Simulation summary

ZnFeGaO4 (Imma) by r2SCAN with the gap of HSE06, with independent particles → film extinction coefficient at 248 nm 0.32, film refractive index at 248 nm 2.53
Bi$_4$Mn$_3$ScO$_{12}$ (C2) by r2SCAN with the gap of HSE06, with independent particles → film extinction coefficient at 248 nm 0.29, film refractive index at 248 nm 2.81